Simulation summary

KAgMgTe2 (space group I-4m2)
functional: r2SCAN+rVV10
atomic volume: 30 A^3/atom

B4C (boron carbide) (space group Cm)
functional: r²SCAN
atomic volume: 7 A^3/atom

Gd1 O24 Sc14 Ti1 (space group P1)
functional: r²SCAN
atomic volume: 12 A^3/atom

B16 Cs1 Hf12 Sb8 (space group P-3m1)
functional: r2SCAN+rVV10
atomic volume: 17 A^3/atom